Simulation summary

DFT-HSE06 predicts that AlPtCoTi (I-4m2, tetragonal) has an electronic density of states near the Fermi level (within about 0.4 eV) of 0.124 states/eV per atom.

DFT-r2SCAN gives Ni2TiHfSi2 (Amm2, orthorhombic) a computed band-gap energy of 0.00 eV.

DFT-HSE06 gives NbRu2Fe (P4/mmm) (remark: doubtful: it includes the strain energy of another functional's geometry) a heat of formation of -0.38 eV per atom.

DFT-HSE06 predicts that ZnCaSbH(11-20) surface (R-3m, rhombohedral) (10.8 Å slab) has a specific surface energy of 0.50 J/m².

DFT-r2SCAN gives RuTi5(10-10) surface (P6_3/mmc, hexagonal) (4.7 Å slab) a specific surface energy of 1.70 J/m².

SevenNet-0 (machine-learned potential) predicts that ThCr2Si2-type Co2LaP2 has a cell volume per atom of 16.0 Å³ per atom.

rVV10 predicts that an atomically thin sheet of lead(II) oxide (P6_3mc, hexagonal) (N = 2 layers) (remark: doubtful) has an EA of 2.63 eV.

DFT-PBEsol predicts that Sn2Pb3S4Se (I4mm, tetragonal) has a computed energy of the lowest unoccupied state relative to the highest occupied state of 0.000 eV.

HISS gives Ga3ZnCo4(110) surface (P4/mmm, tetragonal) (10.0 Å slab) (remark: doubtful: it includes the strain energy of another functional's geometry) a specific surface energy of 2.17 J/m².

DFT-r2SCAN gives P incorporated on the O sublattice (4-fold site) in TaBiBa2O6 (C2/m, monoclinic) (substituted fraction x = 1/18) a total spin magnetic moment of the cell of 1 Bohr magnetons and a maximum spin magnetic moment on a single atom of 0.549 Bohr magnetons.

r2SCAN0 predicts that Na incorporated on the Ca sublattice in RhAgCaH6 (F-43m, cubic) (substituted fraction x = 1/8) (remark: doubtful) has a total spin magnetic moment of the cell of 0.250 Bohr magnetons and a maximum spin magnetic moment on a single atom of 0.014 Bohr magnetons.

DFT-r2SCAN predicts that NbMgCaN3 (C2, monoclinic) has a me* of 0.61 m_0.

DFT-PBEsol gives Sn2AsTe(11-20) surface (R3m, rhombohedral) (4.1 Å slab) a specific surface energy of 0.30 J/m².

DFT-HSE06 gives the (100) surface of CaRhGa3 (I4mm) (10.5 Å film) (remark: doubtful: it includes the strain energy of another functional's geometry) a specific surface energy of 1.01 J/m².

DFT-r2SCAN predicts that W4Ti3(0001) surface (R-3m, rhombohedral) (6.3 Å slab) has a WF of 4.35 eV.

DFT-r2SCAN predicts that RuCo2NiAl4 (P4/mmm) has an electronic density of states near the Fermi level (within about 0.4 eV) of 0.403 states/eV per atom.

HISS gives a neutral Al-on-W antisite in Ti2WAl (P4/mmm) (32-atom cell) an electronic density of states near the Fermi level (within about 0.4 eV) of 0.386 states/eV per atom.

DFT-PBEsol gives a neutral vacancy on the Sb sublattice (site 2 of 3) in GaBPSb (Cm, monoclinic) (24-atom supercell, referenced to the pure elements) a defect formation enthalpy ΔHf of 1.57 eV.

DFT-HSE06 gives a neutral vacancy on the Ga sublattice in Ga2ZnCuLa (I-4m2, tetragonal) (25-atom host supercell) an electronic density of states near the Fermi level (within about 0.4 eV) of 0.422 states/eV per atom.

DFT-r2SCAN predicts that GaZn3Y4 (R-3m, rhombohedral) has an electronic density of states near the Fermi level (within about 0.4 eV) of 0.690 states/eV per atom.

DFT-r2SCAN gives a neutral V vacancy in VNiP (P-62m) (27-atom cell, from the pure elements) a defect formation enthalpy ΔHf of 1.06 eV.

SOGGA predicts that ZnHg2Cd2S5(010) surface (Cm, monoclinic) (4.1 Å slab) has an EA of 3.94 eV.

r2SCAN+rVV10 gives Ni3Co2 (I4/mmm, tetragonal) an electronic density of states near the Fermi level (within about 0.2 eV) of 0.779 states/eV per atom, a spin polarization near the Fermi level of -62.46 % and a maximum spin magnetic moment on a single atom of 1.978 Bohr magnetons.

r2SCAN+D3(BJ)-ATM predicts that a neutral Cd vacancy (site 1 of 2) in Cd4SnSe5 (C2/m) (30-atom cell) has an electronic density of states near the Fermi level (within about 0.4 eV) of 0.181 states/eV per atom.